Simulation summary

- Gd4Te7 (P-42m): DFT-r2SCAN (remark: the magnetic order is undecided) magnetization M 0.0 μB per atom
- TiMoRe₂ (Fm3̄m): DFT-r2SCAN magnetization M 0.0 μB per atom
- In₄SnSe₈ (R3m): HSEsol magnetization M 0.0 μB per atom
- full-Heusler Ni2HfSn (Fm-3m): DFT-PBEsol magnetization M 0.0 μB per atom
- SrPtZn (Pnma): DFT (LDA) magnetization M 0.0 μB per atom
- Ba5Nb2O9(O2) (C2/c): r²SCAN+rVV10 magnetization M 0.0 μB per atom
- LiAlSi₂O₆ (C2/c): DFT-r2SCAN magnetization M 0.0 μB per atom
- Ba5B4O10F2 (C2/c): DFT-r2SCAN magnetization M 0.0 μB per atom
- YPt₈As₂ (C2/m): DFT-r2SCAN magnetization M 0.0 μB per atom
- SrMnF₄ (I4₁/a): r²SCAN+U magnetization M 0.0 μB per atom
- KScTe4 (P4/nbm): DFT-r2SCAN magnetization M 0.0 μB per atom
- Ti₃Ni₄Al₂ (I4/mmm): DFT-r2SCAN magnetization M 0.0 μB per atom
- LiBa₂Cu (P6₃/mmc): vdW-DF3-opt2 magnetization M 0.0 μB per atom
- Sr₂GdIrO₆ (C2/m): DFT-r2SCAN magnetization M 0.5 μB per atom
- FeCo₃Al₂ (P4/mmm): revTPSS magnetization M 0.9 μB per atom
- VF2 (P42/mnm): r²SCAN+rVV10 magnetization M 0.0 μB per atom
- MgZr(BO₃)₂ (R3̄): DFT-HSE06 magnetization M 0.0 μB per atom
- CdZn₂Te₃ (Cc): HSEsol magnetization M 0.0 μB per atom
- ZrO₂ (zirconia) (C2/m): DFT-HSE06 magnetization M 0.0 μB per atom
- YVO4 (I41/amd): DFT-r2SCAN magnetization M 0.0 μB per atom
- HfAu (P4/nmm): DFT-PBEsol magnetization M 0.0 μB per atom
- LaAgHg5 (P4/mmm): DFT-r2SCAN magnetization M 0.0 μB per atom
- Pr₄GaGe₃ (Pmm2): r²SCAN+rVV10 (remark: 4f moments left out; the magnetic order is undecided) magnetization M 0.0 μB per atom
- Ca₄S₃ (R3̄m): r²SCAN+rVV10 magnetization M 0.0 μB per atom
- Bi2Ga4O9 (P21212): DFT-r2SCAN magnetization M 0.0 μB per atom
- Ti(CO₃)₂ (titanium(IV) carbonate) (Pa3̄): DFT-r2SCAN magnetization M 0.0 μB per atom
- Cd₄O₃(OH)₂ (P3̄m1): r²SCAN+D4 magnetization M 0.0 μB per atom
- Cr6O11 (P-1): DFT-HSE06 magnetization M 0.8 μB per atom
- zircon-type terbium chromate(V): r²SCAN+U (remark: 4f moments left out) magnetization M 0.2 μB per atom
- MoNiB₂ (Pnma): DFT-r2SCAN magnetization M 0.0 μB per atom
- CuPN2 (I-42d): DFT-r2SCAN magnetization M 0.0 μB per atom
- Pm₃Nb₂N₆ (I4/mmm): DFT-r2SCAN (remark: 4f moments left out) magnetization M 0.0 μB per atom